Calculated properties

HCl adsorbed on bare θ-TaN(0001), ending in Ta, coverage 1.12 per nm², intact by r²SCAN+rVV10 (remark: the surface is metastable, as it has a lower form; at best metastable, as a reacted form is lower in r2SCAN+rVV10) → net Bader charge on the adsorbate -0.04 e, work function change on adsorption -0.71 eV
SiFCH3 on the Si-terminated IrSi(011) surface (axes b < a < c) by rev-vdW-DF2 → net Bader charge on the adsorbate 0.80 e, work function change on adsorption (one adsorbate per 1.57 nm²) -0.12 eV, highest harmonic wavenumber of the adsorbate 3021 cm-1
MeOH adsorbed on fluorinated rutile TiO2(110), with 5.2 terminal F and 5.2 bridging F per nm², coverage 0.87 per nm², intact by r²SCAN+rVV10 (remark: the surface is metastable, as it has a lower form) → net Bader charge on the adsorbate 0.16 e, vacuum level shift on adsorption -0.89 eV
SiCl–ScSi(010) adsorption system (scandium/silicon surface termination, Miller indices in the c < a < b setting) by rev-vdW-DF2 (remark: a bond is so stretched that an adsorbate may be little more than its pieces) → net Bader charge on the adsorbate -1.31 e, work function change on adsorption (one adsorbate per 1.16 nm²) 0.81 eV, highest harmonic wavenumber of the adsorbate 294 cm-1
Ta(CH3)2Cl on Si-terminated TaSi2(10-12) by rev-vdW-DF2 (remark: the surface itself rearranges) → net Bader charge on the adsorbate -0.06 e, work function change on adsorption (one adsorbate per 1.53 nm²) -0.20 eV, highest harmonic wavenumber of the adsorbate 3011 cm-1
H2 adsorbed on Ru(10-15) precovered with 5.9 C2H5 per nm², 1.35 nm² cell by rev-vdW-DF2 (remark: the layer rearranges into a lower form than its reference; it may split as it lands; the search may have missed a lower arrangement of the layer) → net Bader charge on the adsorbate -0.06 e, work function change on adsorption -0.04 eV, highest harmonic wavenumber of the adsorbate 2286 cm-1
CHC adsorbed on Rh(111) precovered with 13.9 O per nm², 1.01 nm² cell by rev-vdW-DF2 → net Bader charge on the adsorbate -0.17 e, work function change on adsorption -0.65 eV, highest harmonic wavenumber of the adsorbate 3340 cm-1
chlorine adatom on the clean IrO2 (110) surface, 0.83 adsorbates per nm² by r²SCAN+rVV10 (remark: the thin slab distorts) → net Bader charge on the adsorbate -0.38 e, work function change on adsorption 0.38 eV, magnitude of the adsorbate's Hirshfeld spin moment 0.00 μB
SiCl4 adsorbed on hydroxylated wurtzite ZnO(10-10), with 3.0 terminal OH, 3.0 bridging OH and 3.0 H2O per nm², coverage 0.75 per nm², intact by r²SCAN+rVV10 (remark: partly dissociated, with a bond stretched by over 18%; at best metastable, as a reacted form is lower in r2SCAN+rVV10; a bond of the surface opens) → net Bader charge on the adsorbate 0.12 e, vacuum level shift on adsorption 0.83 eV
AlMe2(OiPr) adsorbed on TiN(111), with a full layer of NH in the places of the next N, non-dissociative adsorption, θ = 1.08 nm⁻² by r²SCAN+rVV10 (remark: an idealized termination) → net Bader charge on the adsorbate 0.04 e, work function change on adsorption 1.20 eV
2,2,6,6-tetramethyl-3,5-heptanedione (enol) adsorbed on Si(100)-(2×1), with one Cl on each dimer atom, non-dissociative adsorption, θ = 0.42 nm⁻² by r²SCAN+rVV10 → net Bader charge on the adsorbate 0.01 e, vacuum level shift on adsorption -0.18 eV
HCO adsorbed on Mo(110) by rev-vdW-DF2 → net Bader charge on the adsorbate -1.18 e, work function change on adsorption (one adsorbate per 1.12 nm²) -0.06 eV, highest harmonic wavenumber of the adsorbate 2935 cm-1